DFT results

Within HSE06+SOC, the junction between Ge and Si on Si0.1875Ge0.8125(001) is found to have a conduction band step from the first layer to the second layer of -0.740 eV, a valence band step from the second layer to the first layer of 0.619 eV, a theoretical band gap E_g of the first layer of 0.710 eV and a theoretical band gap E_g of the second layer of 0.589 eV. When the interface of Ge with Si (amorphous) is measured, the conduction band offset is 0.5 eV (Si's edge is the higher, film, a-Si/a-Ge, from optical gaps and measured zero valence offset). When the interface of Si with Ge is measured, the valence band offset is 0.22 eV (Ge's edge is the higher, (100) face, pseudomorphic, strained Si on Ge substrate, X-ray photoelectron spectroscopy).
the junction between Al0.9375In0.0625As and GaSb0.6875As0.3125 on In0.25Ga0.75As(001) was studied in HSE06+SOC, where its conduction band step from the first layer to the second layer equals 0.0936 eV, its valence band step from the second layer to the first layer equals -1.24 eV, its theoretical band gap E_g of the first layer equals 1.87 eV and its theoretical band gap E_g of the second layer equals 0.727 eV.
Within HSE06+SOC, the junction between AlP and GaP0.125As0.875 on GaP(001) is found to have a conduction band step from the first layer to the second layer of 0.619 eV, a valence band step from the second layer to the first layer of -1.26 eV, a theoretical band gap E_g of the first layer of 2.20 eV and a theoretical band gap E_g of the second layer of 1.56 eV.
the junction between In0.4375Ga0.5625As0.625P0.375 and Ga0.6875Al0.3125As on GaAs(001) was studied in HSE06+SOC, where its conduction band step from the first layer to the second layer equals 0.398 eV, its valence band step from the second layer to the first layer equals 0.119 eV, its theoretical band gap E_g of the first layer equals 1.20 eV and its theoretical band gap E_g of the second layer equals 1.72 eV.
Si0.0625Ge0.9375/Si0.40625Ge0.59375 on Si0.375Ge0.625(001) was studied in HSE06+SOC, where its conduction band step from the first layer to the second layer equals -0.185 eV, its valence band step from the second layer to the first layer equals 0.346 eV, its theoretical band gap E_g of the first layer equals 0.769 eV and its theoretical band gap E_g of the second layer equals 0.931 eV.
Within HSE06+SOC, the junction between Ga0.1875In0.8125As and Ga0.4375In0.5625As on Ga0.4375In0.5625As(001) is found to have a conduction band step from the first layer to the second layer of 0.0974 eV, a valence band step from the second layer to the first layer of 0.0757 eV, a theoretical band gap E_g of the first layer of 0.423 eV and a theoretical band gap E_g of the second layer of 0.596 eV.
In0.5625Ga0.4375As/In0.125Al0.8125Ga0.0625As0.5Sb0.5 on In0.125Al0.8125Ga0.0625As0.5Sb0.5(001) was studied in HSE06+SOC, where its conduction band step from the first layer to the second layer equals 1.01 eV, its valence band step from the second layer to the first layer equals 0.0362 eV, its theoretical band gap E_g of the first layer equals 0.476 eV and its theoretical band gap E_g of the second layer equals 1.52 eV.
Within HSE06+SOC, the junction between Cd0.3125Hg0.6875Te and MgTe0.25Se0.75 on Zn0.5625Cd0.4375Te(001) (remark: a layer has next to no gap) is found to have a conduction band step from the first layer to the second layer of 1.39 eV, a valence band step from the second layer to the first layer of 1.33 eV, a theoretical band gap E_g of the first layer of 0.0457 eV and a theoretical band gap E_g of the second layer of 2.76 eV.
the junction between Ga0.8125In0.1875Sb and GaSb on GaSb(001) was studied in HSE06+SOC, where its conduction band step from the first layer to the second layer equals 0.0987 eV, its valence band step from the second layer to the first layer equals 0.0653 eV, its theoretical band gap E_g of the first layer equals 0.425 eV and its theoretical band gap E_g of the second layer equals 0.589 eV.
the junction between InP and Sn0.125Ge0.875 on In0.75Ga0.25P(110) was studied in HSE06+SOC (remark: this method failed a lab check: barrier for electrons), where its conduction band step from the first layer to the second layer equals -0.247 eV.
Within HSE06+SOC, the junction between GaN and In0.125Al0.375Ga0.5N on GaN(0001) is found to have a conduction band step from the first layer to the second layer of 0.0367 eV and a theoretical band gap E_g of the first layer of 3.22 eV.
Within HSE06+SOC, In0.5625Ga0.4375As/Al0.8125Ga0.1875As0.375Sb0.625 on InP(001) is found to have a conduction band step from the first layer to the second layer of 0.982 eV, a valence band step from the second layer to the first layer of -0.170 eV, a theoretical band gap E_g of the first layer of 0.601 eV and a theoretical band gap E_g of the second layer of 1.41 eV.
Within HSE06+SOC, In0.3125Ga0.6875As0.375Sb0.625/In0.5625Al0.4375As0.5Sb0.5 on InAs(001) is found to have a conduction band step from the first layer to the second layer of 0.322 eV, a valence band step from the second layer to the first layer of 0.288 eV, a theoretical band gap E_g of the first layer of 0.308 eV and a theoretical band gap E_g of the second layer of 0.919 eV.
In0.1875Ga0.8125As/In0.1875Ga0.8125As0.875P0.125 on GaAs(001) was studied in HSE06+SOC, where its conduction band step from the first layer to the second layer equals 0.0707 eV, its valence band step from the second layer to the first layer equals 0.0593 eV, its theoretical band gap E_g of the first layer equals 1.03 eV and its theoretical band gap E_g of the second layer equals 1.16 eV.
the junction between β-Ga1.75In0.25O3 and β-Ga0.75Al1.25O3 on β-Al0.25Ga1.75O3(−201) was studied in a dielectric-dependent hybrid+SOC, where its conduction band step from the first layer to the second layer equals 1.08 eV, its theoretical band gap E_g of the first layer equals 4.90 eV and its theoretical band gap E_g of the second layer equals 6.44 eV.
Si0.75Ge0.25/Si0.25Ge0.75 on Si0.75Ge0.25(001) was studied in HSE06+SOC, where its conduction band step from the first layer to the second layer equals 0.227 eV, its valence band step from the second layer to the first layer equals -0.519 eV, its theoretical band gap E_g of the first layer equals 1.02 eV and its theoretical band gap E_g of the second layer equals 0.728 eV.